Computed values

With DFT-HSE06, we obtain for KLuO2 (P63/mmc) (+6.75% shear strain between [1-100] and [11-20]) (remark: without LO-TO splitting) a highest optical phonon frequency at Γ of 512 1/cm.

With DFT-r2SCAN, we obtain for cubic InPd2Zn (Fm-3m) (remark: without LO-TO splitting) a highest optical phonon frequency at Γ of 172 1/cm.

With DFT-r2SCAN, we obtain for orthorhombic CoMo2Rh (Pmmm) ([001] axis strained uniaxially by +2.4%) (remark: without LO-TO splitting) a highest optical phonon frequency at Γ of 218 1/cm.

With PET-OMat-S (machine-learned potential), we obtain for tetragonal Cu2NiSi (I-4m2) (remark: without LO-TO splitting) a highest optical phonon frequency at Γ of 271 1/cm.

With DFT-PBEsol, we obtain for NiGe2 (Pnnm) (remark: without LO-TO splitting) a highest optical phonon frequency at Γ of 278 1/cm.

Calculations on rhombohedral HgSeTe3Zn3 (R3m) with PBEsol+D3(BJ) (remark: without LO-TO splitting) yield a highest optical phonon frequency at Γ of 241 1/cm.

With DFT-r2SCAN, we obtain for Zn8AgAu (P2/m) (on the lattice of Ni8AgAu) (remark: without LO-TO splitting) a highest optical phonon frequency at Γ of 314 1/cm.

With DFT-PBEsol, we obtain for Na2Li2SSe (P4mm) (remark: doubtful; without LO-TO splitting) a highest optical phonon frequency at Γ of 427 1/cm.